Calculated properties

Crystal  Symmetry  Case  Theory  Remark  Ni-rich equilibrium activation enthalpy of diffusion via V_Ni, with its most stable site as the zero of energy [eV]  Q (V_Ni mechanism, equilibrium, Si-rich, from the most stable site) [eV]
trinickel silicide  Pm-3m, No. 221  Ir dissolved, rich limits from the elemental reference phases or the onset of spontaneous vacancy formation, neglecting secondary compound phases  PBEsol on r2SCAN geometries  the same calculation in r2SCAN missed its lab check  2.91  2.20